{"formula": "Ca8InGa2", "sg": "C2/m", "xc": "r2SCAN meta-GGA", "formation energy from the elements [eV per atom]": -0.37}